First-principles data

[r2SCAN shifted to the HSE06 gap] AgPt2Se3 (space group P-3m1): theoretical onset above band gap = 0.35 eV, onset of direct absorption at 10 per μm = 1.07 eV, direct absorption at 589 nm = 34 per μm, efficiency of an ideal solar cell 0.5 μm thick by direct absorption = 15.9 %
[r2SCAN+rVV10 shifted to the HSE06 gap] Nb3Br7Cl (space group P3m1): theoretical onset above band gap = 0.08 eV, onset of direct absorption at 10 per μm = 1.51 eV, direct absorption at 589 nm = 7.6 per μm, efficiency of an ideal solar cell 0.5 μm thick by direct absorption = 24.2 %
[r2SCAN+rVV10 shifted to the HSE06 gap] tetragonal CaGeTe2 (space group P4/mmm): theoretical onset above band gap = 0.04 eV, onset of direct absorption at 10 per μm = 1.43 eV, direct absorption at 589 nm = 110 per μm, efficiency of an ideal solar cell 0.5 μm thick by direct absorption = 30.7 %
[r2SCAN+rVV10 shifted to the HSE06 gap] Cs2NaAlP2 (space group Ibam): theoretical onset above band gap = 0.32 eV, onset of direct absorption at 10 per μm = 3.09 eV, direct absorption at 589 nm = 0.00 per μm, efficiency of an ideal solar cell 0.5 μm thick by direct absorption = 9.7 %
[r2SCAN+rVV10 shifted to the HSE06 gap] monoclinic Tl2HgBr8 (space group C2/m): theoretical onset above band gap = 0.15 eV, onset of direct absorption at 10 per μm = 3.05 eV, direct absorption at 589 nm = 0.00 per μm, efficiency of an ideal solar cell 0.5 μm thick by direct absorption = 14.6 %
[r2SCAN+rVV10 shifted to the HSE06 gap] beta-CsSb (space group P21/c): theoretical onset above band gap = 0.11 eV, onset of direct absorption at 10 per μm = 1.95 eV, direct absorption at 589 nm = 13 per μm, efficiency of an ideal solar cell 0.5 μm thick by direct absorption = 29.6 %
[r2SCAN shifted to the HSE06 gap] Cu2GaBSe4 (space group I-4): theoretical onset above band gap = 0.12 eV, onset of direct absorption at 10 per μm = 2.95 eV, direct absorption at 589 nm = 0.00 per μm, efficiency of an ideal solar cell 0.5 μm thick by direct absorption = 17.5 %
[r2SCAN+rVV10 shifted to the HSE06 gap] orthorhombic Sr2GaAsTe5 (space group Cmc21): theoretical onset above band gap = 0.40 eV, onset of direct absorption at 10 per μm = 1.91 eV, efficiency of an ideal solar cell 0.5 μm thick by direct absorption = 21.5 %
[r2SCAN shifted to the HSE06 gap] tetragonal CeYAsO2 (space group I4mm): theoretical onset above band gap = 0.01 eV, onset of direct absorption at 10 per μm = 0.75 eV, direct absorption at 589 nm = 49 per μm, efficiency of an ideal solar cell 0.5 μm thick by direct absorption = 18.2 %
[r2SCAN shifted to the HSE06 gap] triclinic K4PaO5 (space group P-1): theoretical onset above band gap = 0.04 eV, onset of direct absorption at 10 per μm = 1.42 eV, direct absorption at 589 nm = 1.6 per μm, efficiency of an ideal solar cell 0.5 μm thick by direct absorption = 29.0 %
[r2SCAN+U shifted to the HSE06 gap] monoclinic Ca2YWO6 (space group P21/c): theoretical onset above band gap = 0.60 eV, onset of direct absorption at 10 per μm = 1.88 eV, direct absorption at 589 nm = 1.3 per μm, efficiency of an ideal solar cell 0.5 μm thick by direct absorption = 9.0 %
[r2SCAN+rVV10 shifted to the HSE06 gap] trigonal Bi4In2S9 (space group P-3c1): theoretical onset above band gap = 0.78 eV, onset of direct absorption at 10 per μm = 2.47 eV, direct absorption at 589 nm = 2.6 per μm, efficiency of an ideal solar cell 0.5 μm thick by direct absorption = 13.0 %